Computed values

| crystal | symmetry | case | method | result |
|---|---|---|---|---|
| trigonal Zr₃Cu₄Si₂ | P31m | neutral interstitial silicon, supercell size: 27 atoms | DFT-PBE | density of states N(E) averaged over approximately EF ± 0.4 eV 0.400 states/eV per atom |
| monoclinic Zr₂TiPdSi₄ | Pm | - | RPBE | density of states N(E) averaged over approximately EF ± 0.4 eV 0.553 states/eV per atom |
| orthorhombic ordered W₀.₇₅Mo₀.₂₅Si₂ | Pmmm | germanium on the silicon site (next to 1 Mo, 5 Si and 4 W), site fraction 1/16 | DFT-PBE | density of states N(E) averaged over approximately EF ± 0.4 eV 0.148 states/eV per atom |
| tetragonal ordered Hf₀.₄Ti₀.₆N | I4/mmm | - | DFT-r2SCAN | density of states N(E) averaged over approximately EF ± 0.4 eV 0.385 states/eV per atom |
| MgCu2 | Fd-3m | - | AM05 | density of states N(E) averaged over approximately EF ± 0.4 eV 0.372 states/eV per atom |
| trigonal Si₄C₃Sn | P3m1 | - | GFN1-xTB (tight binding) | density of states N(E) averaged over approximately EF ± 0.4 eV 0.167 states/eV per atom; GH 63.67 GPa; E_VRH 165.3 GPa; elastic tensor component C11 216.0 GPa; elastic tensor component C12 75.30 GPa; elastic tensor component C13 95.39 GPa |
| monoclinic ordered Si₀.₅Ge₀.₁₂₅Sn₀.₃₇₅ | Cm | - | DFT-PBE | density of states N(E) averaged over approximately EF ± 0.4 eV 0.072 states/eV per atom |
| rhombohedral CdFeO₂ | R3̄m | nitrogen on the oxygen site, doped with 12.5% nitrogen | DFT-PBE | density of states N(E) averaged over approximately EF ± 0.4 eV 0.570 states/eV per atom; spin polarization near the Fermi level -84.51 %; net spin magnetisation per cell 17.12 μB; highest spin magnetic moment among all atomic sites 3.694 μB |
| orthorhombic Hf₂Ta₃C₅ | Immm | neutral hafnium vacancy, supercell size: 30 atoms | DFT-PBEsol | density of states N(E) averaged over approximately EF ± 0.4 eV 0.254 states/eV per atom |
| TiPtSi2 | Pm | neutral Pt vacancy (next to 2 Pt, 6 Si and 2 Ti), 32-atom cell | r²SCAN+rVV10 | density of states N(E) averaged over approximately EF ± 0.4 eV 0.551 states/eV per atom |
| cubic GaSb | Pa3̄ | - | vdW-DF-cx | density of states N(E) averaged over approximately EF ± 0.4 eV 0.203 states/eV per atom |
| alpha-Zr(112̄0) slab | - | 4.8 Å thick layer | PBEsol+SOC | density of states N(E) averaged over approximately EF ± 0.4 eV 1.652 states/eV per atom |